Computed values

| crystal | space group | system | functional | result |
|---|---|---|---|---|
| Cl$_6$Cs$_2$Mo | Fm$\bar{3}$m, No. 225 | u: 4.5, double counting: following, bands: pbesol, kelvin: 600 | PBEsol+DMFT at 600 K with U = 4.5 eV | magnetic ions' share of the states at the poorer edge of the gap by DMFT, taken as 0 if there is no gap or a wide band sets it 0.00 % |
| (0 0 1) tetragonal Si$_3$W$_5$ surface | - | - | r2SCAN | surface energy 2.43 J/m² |
| CuHfNiO$_4$ | P2/c, No. 13 | - | r2SCAN+U | largest atomic moment 1.66 μB; magnetisation 0.03 T; lead of parallel spins over the best other order -31 meV per magnetic atom |
| Cu$_2$Ga$_2$O$_5$ | Cmc2$_1$, No. 36 | - | r2SCAN | energy of formation -1.36 eV per atom |
| AsBF$_6$ | P$\bar{1}$, No. 2 | - | r2SCAN+rVV10 | net moment 0.00 μB per atom |
| Al$_2$Mo$_4$O$_9$ | P321, No. 150 | - | r2SCAN+U | energy of formation -2.38 eV per atom |
| stibnite S$_3$Sb$_2$ | Pnma, No. 62 | - | DD-RSH-CAM with spin-orbit coupling | calculated excess of the least direct gap over the band gap by DD-RSH-CAM 0.09 eV |
| NbBeB | P-6m2 | (10-12) surface | r2SCAN | surface energy 3.68 J/m² |